Computed values

With RPBE//rev-vdW-DF2, we obtain for breakdown of CH3CH(CH2)NC(CH2)NC(CH3)CH3 already adsorbed on Ni/Si-terminated NiSi(111) into CH3CH(CH2)NC(CH2)N* and CH3CCH3* (remark: the surface itself rearranges) an activation energy from the adsorbed reactant of 0.66 eV. Calculations on a tantalum interstitial defect in baddeleyite-type hafnium oxide (charge 0, spin 1/2, about C1 symmetry, nucleus: Hf with 7 O at 2.04 to 2.26 Å, 3.78 Å from the atom with the most spin) with hybrid DFT (HSE06) yield a N↑ − N↓ in the atom's Voronoi cell of 0.003 electrons and a d-projected spin magnetization within the atom's PAW sphere of 0.003 electrons. With r2SCAN + SOC + Boltzmann transport, we obtain for NiAs-type PtBi in P63/mmc (remark: the same calculation in r2SCAN missed its lab check) a phonon-limited electrical resistivity along a at 373 K of 17.6 μΩ·cm, a phonon-limited electrical resistivity along c at 373 K of 25.7 μΩ·cm and a direction-averaged phonon-limited resistivity at 373 K of 19.7 μΩ·cm. With HSE06-D3(BJ)//r2SCAN+rVV10, we obtain for the reaction O-SiMe2(NMe2)* + H2O → O-SiMe(NMe2)(OH)* + CH4 (co-reactant's ligand exchange; following O-H* + SiMe2(NMe2)2 → O-SiMe2(NMe2)* + HNMe2; the grafted Si is bonded to one O of the surface) on hydroxylated α-cristobalite SiO2(101) with 4.9 single silanols per nm² (1.63 nm² cell) (remark: r2SCAN+rVV10 missed its lab check on barriers; a higher saddle may lie on the way) an activation barrier from the adsorbed state of 2.45 eV, a transition-state energy relative to the separated reactants of 1.71 eV and a reverse barrier height with respect to the products in their adsorbed state of 2.93 eV. Calculations on Al0.67Sc0.33N (wurtzite), La content 12.5% of cation sites (stress-free, one quasi-random Al26Sc16La6N48 cell) with r2SCAN+rVV10 yield a volume per cation of 25.29 Å^3, a c/a of 1.524 and a ⟨u⟩ of 0.3974. Calculations on gaseous RhCl(CO)2 (10 Pa in 100 Pa of N2) with unimolecular rate theory on CCSD(T)//PBE0-D3(BJ) (remark: the same calculation in ωB97M-V missed its lab check on main-group rates; faster routes may be missing) yield a log10 of an upper bound on the total one-step unimolecular decomposition rate in s⁻¹ at 100 °C of -10.8, a log10 of an upper bound on the total one-step unimolecular decomposition rate in s⁻¹ at 200 °C of -4.6, a log10 of an upper bound on the total one-step unimolecular decomposition rate in s⁻¹ at 300 °C of -0.5, a log10 of an upper bound on the total one-step unimolecular decomposition rate in s⁻¹ at 400 °C of 2.3 and a lower bound on the temperature at which the total one-step unimolecular decomposition rate reaches 0.01 s⁻¹ of 260 °C. Calculations on an H atom (neighbours Ga at 1.66 Å (which has 3 O), In at 1.93 Å (4 O); nearest O at 2.51 and 2.70 Å) at an O vacancy holding one H (charge +1; as H on metal; the missing O was bonded to 1 In, 1 Ga and 1 Zn; nearest metals Ga at 1.8 Å, In at 2.1 Å, Zn at 2.5 Å, Ga at 2.8 Å and Zn at 3.4 Å) in amorphous In-Ga-Zn oxide (In:Ga:Zn = 1:2:1) with HSE06 on r2SCAN geometries (remark: such values missed their lab check, which had only other elements; a learned potential made the glass) yield a C_Q(²H) of 0.060 MHz and a quadrupolar asymmetry of 0.40. Calculations on methoxo(methyl)bis(methylcyclopentadienyl)hafnium adsorbed on a full inhibitor layer of bis(dimethylamino)dimethylsilane (bound by SiMe2(NMe2)2 → SiC6H17N2* + ½ H2; 1.9 per nm²) on bare ruthenium(0001) (1.57 nm² cell) with transition-state theory on optB88-vdW//r2SCAN+rVV10 (remark: not checked against measurements; with estimated vibrations) yield an activation energy for molecular desorption from the Arrhenius equation at 250 °C of 0.90 eV, a log10 of the first-order rate constant for molecular desorption in s⁻¹ at 150 °C of 8.1, a log10 of the first-order rate constant for molecular desorption in s⁻¹ at 250 °C of 10.1 and a log10 of the first-order rate constant for molecular desorption in s⁻¹ at 350 °C of 11.5. Calculations on the gas-phase dissociative ionization e⁻ + InF3(NCMe) → InF3 + MeCN⁺ + 2 e⁻ (NCMe: acetonitrile) with B2GP-PLYP-D3(BJ)//ωB97X-D3(BJ) (remark: not checked against measurements) yield a thermodynamic energy threshold E_thr at 0 K of 13.24 eV. With PBEsol on r2SCAN geometries, we obtain for a gallium-on-silicon substitution in titanium disilicide in Fddd, #70 (rich limits set by the pure elements or spontaneous vacancies, ignoring other compounds) (remark: not checked against measurements) an E_sol(Ga), Ti-rich, μ_Ga = E_bulk(Ga) of -0.36 eV and an E_sol(Ga), Si-rich, μ_Ga = E_bulk(Ga) of 0.65 eV. Calculations on the step H2O* + Cl* → HCl* + OH* on NbSi2(10-12) with Si termination with optB88-vdW//rev-vdW-DF2 (remark: the same calculation in rev-vdW-DF2 missed its lab check) yield a barrier height from the separately adsorbed reactants of 0.59 eV. With transition-state theory on rev-vdW-DF2//r2SCAN+rVV10, we obtain for tetrakis(dimethylamido)titanium adsorbed on a full inhibitor layer of aniline (bound by aniline + OH* → C6H6N* + H2O; 2.7 per nm²), less one molecule per cell, on amorphous TiO2 film surface with an areal OH density of 4.1/nm² (1.46 nm² cell, gas at 10 Pa) (remark: not checked against measurements; one patch of a glass that a learned potential made; with estimated vibrations) a log10 θ_mol,eq (fractional, non-reactive) at 250 °C of -5.6. Calculations on a Ga atom (bonded to 4 O; 3.98 Å from the defect) at an O vacancy holding two H (charge +2; as one H on metal and a hydroxyl; the missing O was bonded to 1 In and 2 Ga; nearest metals Ga at 1.7 Å, In at 2.2 Å, Ga at 2.5 Å, Zn at 3.0 Å and Ga at 3.5 Å) in low-density a-InGaZnO4 model with ρ = 5.53 g·cm⁻³ with DFT (r2SCAN) (remark: not checked against measurements; a learned potential made the glass; without the cell's charged background, about 0.2 eV higher per unit of positive charge; with the core hole its sign may differ) yield an initial-state Ga 1s core-level binding energy shift relative to the Ga average in the defect-free film of 0.15 eV and an initial-state Ga 1s core-level binding energy shift relative to the same atom in the defect-free structure of 0.06 eV. With r2SCAN+rVV10//rev-vdW-DF2, we obtain for the reaction AlBr* → Al* + Br* on Al-terminated γ-TiAl(110) (remark: the same calculation in rev-vdW-DF2 missed its lab check; the slab's lower magnetic state isn't used) an activation energy from the adsorbed reactant of 1.04 eV and a saddle-point energy with respect to the gaseous reactant of -1.82 eV. With r2SCAN+rVV10, we obtain for CHF3 adsorbed on TiN(111), with a full layer of O in the places of the next N, and H on one O in three (coverage 1.08 per nm², intact) (remark: an idealized termination) a shortest nonbonded H···O distance between adsorbate H and surface O of 2.12 Å, a largest Δd(C-F) on adsorption of 0.010 Å and a largest Δd(C-H) on adsorption of -0.001 Å. With HSE06 ΔSCF on r2SCAN+rVV10 geometries, we obtain for a C atom (in C5H7O2; bonded to 3 H and C; one of 2 alike) of reacted acetylacetone (enol) (split into C5H7O2 (on Ga) and H (on O)) on bare (010)-oriented β-Ga2O3 surface (coverage 0.73 per nm²) (remark: its lab check passed, but had no case like this; the surface is metastable, as it has a lower form; other products may be lower) a C 1s core-electron binding energy (CEBE) from the adsorbate-free substrate's vacuum level on a scale anchored to one measured line of 291.14 eV. With scalar-relativistic r2SCAN, we obtain for the Be + Pt system (two neutral atoms in free space) (lowest electronic state found, classical scattering by the repulsive part of the potential, Be striking Pt at rest, by laboratory energy) (remark: not checked against measurements) a S_n at 105 eV of 21.2 eV Å², a S_n at 314 eV of 36.3 eV Å², a S_n at 1046 eV of 56.9 eV Å² and a S_n at 3139 eV of 75.7 eV Å². With r2SCAN with a full core hole, we obtain for an O atom (neighbours Ga at 1.87 Å (which has 4 O), Ga at 1.88 Å (4 O), Zn at 2.16 Å (5 O); 1.51 Å from the defect) at an O vacancy (charge +2; the missing O was bonded to 2 In, 1 Ga and 1 Zn; nearest metals Zn at 1.9 Å, Ga at 2.0 Å, In at 2.4 Å, In at 2.6 Å and Ga at 3.3 Å) in amorphous phase of In-Ga-Zn-O with 2:1:2 cation stoichiometry (1 eV broadening, energy scale calibrated to ZnO's measured peak) (remark: such values missed their lab check; a learned potential made the glass) an O K-edge onset energy (σ = 0.25 Mb) of 532.03 eV, an E_centroid (O K-edge XAS, 528–548 eV) of 538.40 eV, a 1st peak energy in O K-XANES (of 3 peaks) of 534.6 eV, an energy of the 2nd of 3 peaks in the O K-edge XANES of 539.3 eV and an O K-edge XANES peak position (peak 3 of 3) of 541.0 eV. With DFT-LDA, we obtain for wurtzite AlN with La on 16.7% of the cation sites ((0001) film at -3% biaxial strain, one quasi-random Al40La8N48 cell, uniform polarization reversal through the layered hexagonal structure) (remark: not checked against measurements) a barrier height for polarization switching of 499.5 meV per formula unit, a ΔE(reversed − initial), same dopant site occupancy of 9.9 meV per formula unit and a c-axis spontaneous polarization, half the polarization change on switching of 138.1 μC cm⁻². Calculations on a Ga vacancy with added H near the interface of amorphous SiO2 on amorphous InGaZnO4 (2.6 Å into the amorphous InGaZnO4 from interface 1) with HISS (remark: one site in one model; includes a wider rearrangement of the stack; not checked against measurements) yield a reaction energy for defect passivation using H2 molecules as source or sink of atoms, Fermi level at the middle of the amorphous InGaZnO4 band gap (exothermic negative) of -2.45 eV. Calculations on the reaction Mo(CO)6 → Mo(CO)6* (between the inhibitors) at a full inhibitor layer of bis(dimethylamino)dimethylsilane (bound by SiMe2(NMe2)2 → SiC4H12N* + C2H6N*; 1.3 per nm²) on bare tungsten(110) (1.48 nm² cell) with rev-vdW-DF2//r2SCAN+rVV10 (remark: not checked against measurements; the inhibitors move aside, over an unknown barrier) yield a reaction energy from the separated reactants to the adsorbed products of -2.64 eV. With r2SCAN+rVV10, we obtain for the reaction C4H10O3P* + H2O → BuPO3H2 + OH* at a full inhibitor layer of butylphosphonic acid (bound by BuPO3H2 + OH* → PC4H10O3* + H2O; 5.6 per nm²) on native copper oxide modeled as Cu2O(100) with 5.6 bridging OH nm⁻² (1.43 nm² cell) a Bader atomic charge of the H atom taking part in the reaction, at the transition state of 0.66 e. With r2SCAN+rVV10, we obtain for a boron interstitial defect in 2H-molybdenum diselenide a Bader charge of the B atom in charge state +1 of -0.06 e, a Bader charge of the B atom in charge state 0 of -0.04 e and a Bader charge of the B atom in charge state -1 of -0.01 e. Calculations on an Al atom (bonded to 3 Cl, and to 2 Mo of the surface) of intact adsorbed AlCl3 on bare Mo(110) (coverage 0.89 per nm²) with PBEsol ΔSCF on r2SCAN+rVV10 geometries (remark: not checked against measurements; at best metastable, as a reacted form is lower) yield an aluminum 2p3/2 core-electron binding energy shift (ΔCEBE) from Al bonded to 3 Cl in gaseous AlCl3, after addition of the work function of the surface without adsorbate of -4.06 eV.